antimony tritelluride [R-3m, #166], +0.75% [11-20] uniaxial strain by LDA => energy relative to the unstrained cell 0.303 meV/atom, uniaxial stress, positive in tension 0.415 GPa
lead difluoride [P2_12_12_1, #19], shear strain of +2.25% between the [100] and [010] directions by PBEsol => energy relative to the unstrained cell 1.104 meV/atom, shear stress 0.904 GPa
SnPbCs2I6 [P4/m, #83], (001) plane strained biaxially by -2% by PBEsol => energy relative to the unstrained cell 4.232 meV/atom, mean in-plane stress, positive in tension -0.749 GPa
Ni3Pd2Co [Amm2, #38], (001) plane strained biaxially by -3.6% by PBE (remark: doubtful) => energy relative to the unstrained cell 22.42 meV/atom
ordered Ba0.5Ca0.5NbO3 [P4/mmm, #123], (110) plane strained biaxially by -0.75% by PBEsol => energy relative to the unstrained cell 1.484 meV/atom, mean in-plane stress, positive in tension -2.263 GPa
hexagonal GST-147 [P-3m1, #164], (0001) plane strained biaxially by -2% by rVV10 => energy relative to the unstrained cell 5.831 meV/atom, mean in-plane stress, positive in tension -1.434 GPa
In2AlGaAs4 [Pm], +2.25% biaxial strain in the (010) plane, other dimensions held by PET-OMat-S (machine-learned potential) => energy relative to the unstrained cell 10.46 meV/atom, mean in-plane stress, positive in tension 2.678 GPa
ZnCs3Cl5 [I4/mcm, #140], +0.5% [100] uniaxial strain by PBEsol => energy relative to the unstrained cell 0.014 meV/atom, uniaxial stress, positive in tension 0.066 GPa
Y6CoBr10 [P-1], -2% uniaxial strain along [100] by PET-OMat-S (machine-learned potential) => energy relative to the unstrained cell 1.702 meV/atom, uniaxial stress, positive in tension -0.813 GPa
ordered Sn0.2Si0.3Ge0.5 [I-4m2, #119], (001) plane strained biaxially by -1.2% by vdW-DF (remark: doubtful) => energy relative to the unstrained cell 2.527 meV/atom
ordered Sn0.25Ge0.25Si0.5O2 [C2, #5], +1.6% [100] uniaxial strain by SevenNet-0 (machine-learned potential) => energy relative to the unstrained cell 0.436 meV/atom, uniaxial stress, positive in tension 0.526 GPa
ordered Sn0.5Ge0.5O2 [P-42_1m, #113], shear strain of +1.12% between the [100] and [001] directions by PBEsol => energy relative to the unstrained cell 0.451 meV/atom, shear stress 1.178 GPa
In4As3P [P-43m], +1.5% uniaxial strain along [001] by PBEsol => energy relative to the unstrained cell 0.838 meV/atom, uniaxial stress, positive in tension 0.725 GPa
ordered Zr0.5Hf0.5O2 [P-4m2, #115], +2% biaxial strain parallel to (001), zero out-of-plane strain by PBE => energy relative to the unstrained cell 14.93 meV/atom, mean in-plane stress, positive in tension 10.49 GPa
Nb2Ti7 [P-6m2, #187], +1.6% axial strain along [0001] at fixed cross-section by PET-OMat-S (machine-learned potential) => energy relative to the unstrained cell 3.422 meV/atom, uniaxial stress, positive in tension 3.901 GPa
ordered ZrGe0.5Si0.5O4 [I-4, #82], (100) plane strained biaxially by -1% by rigid-ion Morse (force field) => energy relative to the unstrained cell 2.989 meV/atom, mean in-plane stress, positive in tension -4.775 GPa
cubic BaSnO3 [Pm-3m], +3% biaxial strain in the (111) plane, other dimensions held by PET-MAD-S 1.6 (machine-learned potential) => energy relative to the unstrained cell 27.23 meV/atom, mean in-plane stress, positive in tension 9.637 GPa
GeSi3O8 [C2], -1.5% uniaxial strain along [010] by PET-MAD-S 1.6 (machine-learned potential) => energy relative to the unstrained cell 0.472 meV/atom, uniaxial stress, positive in tension -0.708 GPa
strontium hydride fluoride [F-43m, #216], (001) plane strained biaxially by -1.5% by PET-OMAD-S+D3(BJ) (machine-learned potential) => energy relative to the unstrained cell 2.265 meV/atom, mean in-plane stress, positive in tension -1.557 GPa
GeSnS2Se2, sheet, +1.2% biaxial strain in its plane by PBEsol => energy relative to the unstrained cell 2.880 meV/atom, mean in-plane stress, positive in tension 1.094 N/m
zinc silicon nitride [R3m, #160], (0001) plane strained biaxially by -2% by PBE => energy relative to the unstrained cell 10.92 meV/atom, mean in-plane stress, positive in tension -8.199 GPa
InHF2 [P4/mmm, #123], (001) plane strained biaxially by -0.8% by PET-OMAD-S+D3(BJ) (machine-learned potential) => energy relative to the unstrained cell 1.720 meV/atom, mean in-plane stress, positive in tension -2.170 GPa
ordered Ba0.5Ca0.5TiO3 [Imm2, #44], -3% [100] uniaxial strain by SevenNet-0 (machine-learned potential) => energy relative to the unstrained cell 7.143 meV/atom, uniaxial stress, positive in tension -6.148 GPa
AlNaSi2O6 jadeite, (001) plane strained biaxially by -1.5% by PBE => energy relative to the unstrained cell 4.167 meV/atom, mean in-plane stress, positive in tension -4.062 GPa